Simulation summary

Q: What does PBE0 give for As1 F6 Rb1 (space group Fm-3m)?
A: The mean atomic volume is 23.8 Å³ per atom.

Task: estimate the r²SCAN+rVV10 result for F1 H3 K1 O4 P1 (space group P1).
Answer: formation energy per atom -1.94 eV atom⁻¹

Q: What does r²SCAN+U give for Co1 Fe3 O6 (space group P-1)?
A: The density is 5.33 g/cm³ and the formation energy ΔEcp relative to the most competing phases is 40 meV per atom.

Task: estimate the r²SCAN+rVV10 result for Na1 O2 Rb3 (space group Ibam).
Answer: modulus of elasticity in shear 11 GPa and E-modulus 29 GPa

Q: What does r2SCAN give for O6 Ta1 Ti1 Y1 (space group Pc)?
A: The modulus of elasticity in shear is 85 GPa and the E-modulus is 219 GPa.

Task: estimate the r²SCAN+rVV10 result for Cl1 Gd1 H2 O2 (space group P21/m).
Answer: largest atom-resolved magnetic moment 6.89 μ_B, μ_0M_s 0.00 T and ferromagnetic stabilization energy relative to the lowest competing magnetic order -1 meV per magnetic atom

Q: What does PBE give for Cu1 Lu2 Si3 (space group Fmmm)?
A: The density is 7.77 g/cm³, the cohesive energy is 4.90 eV atom⁻¹ and the N(EF) is 0.26 per eV per atom.

Q: What does r2SCAN give for Li3Sn (space group Fm-3m)?
A: The density is 3.27 g/cm³, the formation energy ΔEcp relative to the most competing phases is 11 meV per atom, the cohesive energy is 2.41 eV atom⁻¹ and the N(EF) is 0.32 per eV per atom.